AgZn2GaS4, (100) film, about 11 Å thick ({110} on the underlying tetragonal axes), with Se for the outermost S | HISS+SOC | calculated Eg 2.62 eV